{"formula": "Nb3Mo7", "sg": "C2/m", "case": "(001) surface", "xc": "r2SCAN+rVV10", "work function [eV]": 3.98}
{"formula": "Ni₂BiS(001) surface", "sg": "Pmma", "case": "no spin", "xc": "r2SCAN", "work function [eV]": 4.16}
{"formula": "Sc3V2Si3", "sg": "P63/mcm", "case": "(0001) surface", "xc": "r2SCAN", "work function [eV]": 3.47}
{"formula": "SmPt₂Cu₃(303̄1) surface", "sg": "P6/mmm", "xc": "r2SCAN", "work function [eV]": 3.98}
{"formula": "DyPtAs(101̄4) surface", "sg": "P6₃/mmc", "xc": "r2SCAN", "work function [eV]": 3.91}
{"formula": "TmPt₃Ga₂(101̄4) surface", "sg": "P6₃/mmc", "xc": "r2SCAN", "work function [eV]": 4.31}
{"formula": "AuSn3Se2", "sg": "I4/mmm", "case": "(001) surface", "xc": "r2SCAN+rVV10", "work function [eV]": 4.12}
{"formula": "CsPt(213̄0) surface", "sg": "P6₃/mmc", "xc": "r2SCAN", "work function [eV]": 1.94}
{"formula": "Ti₄Zn₂O(100) surface", "sg": "C2/m", "xc": "PBEsol", "work function [eV]": 4.22}
{"formula": "Pd6P", "sg": "P21/c", "case": "(100) surface", "xc": "r2SCAN", "work function [eV]": 4.57}
{"formula": "Pd₃Ge(211) surface", "sg": "I4/mcm", "xc": "RPBE", "work function [eV]": 4.55}
{"formula": "ullmannite-type NiSbSe(100) surface", "case": "no spin", "xc": "r2SCAN", "work function [eV]": 4.74}
{"formula": "Nb₁₀Ge₇(0001) surface", "sg": "P3̄1m", "xc": "r2SCAN", "work function [eV]": 3.77}
{"formula": "Zr₃Ag₄(107) surface", "sg": "I4/mmm", "xc": "r2SCAN", "work function [eV]": 3.98}
{"formula": "A15 Zr₃Au(221) surface", "xc": "r2SCAN", "work function [eV]": 3.50}
{"formula": "La3Ir2Cu", "sg": "Pnma", "case": "(100) surface", "xc": "r2SCAN", "work function [eV]": 2.94}
{"formula": "half-Heusler YbNiBi(110) surface", "xc": "r2SCAN+rVV10", "work function [eV]": 3.66}
{"formula": "La₄Ir(001) surface", "sg": "I4₁/amd", "xc": "PBEsol", "work function [eV]": 2.64}
{"formula": "LaCdO(101) surface", "sg": "P4/nmm", "xc": "r2SCAN", "work function [eV]": 2.57}
{"formula": "Y₃Pd(010) surface", "sg": "Pnma", "xc": "r2SCAN", "work function [eV]": 2.89}
{"formula": "Sc₅Ge₂(111) surface", "sg": "C2/c", "xc": "r2SCAN+rVV10", "work function [eV]": 2.96}
{"formula": "Nb₅B₆(081) surface", "sg": "Cmmm", "xc": "r2SCAN", "work function [eV]": 4.50}
{"formula": "Ta₂V₃Si(101̄0) surface", "sg": "P6₃/mmc", "xc": "PBEsol", "work function [eV]": 4.43}
{"formula": "YGa₃(303̄1) surface", "sg": "P6₃/mmc", "xc": "r2SCAN+rVV10", "work function [eV]": 4.30}